DFT results

crystal	symmetry	theory	calculated min. direct gap [eV]
Al5SbAs4	R3m	revTPSS	1.014